With B3LYP-D4/C-PCM, we obtain for the third transition state in the aqueous cleavage of the Si-O bond of SiF3-OTi(OH)3 (a cluster model of a silicate of Ti) by H3PO4 (3 further explicit waters, etchant at 1 mol/L, associative path; at this point: Si-O breaks) (remark: the vibrations don't confirm a saddle) a distance between the central Si and the leaving O of 2.549 Å and an abs(ν_imag) of 28 cm⁻¹.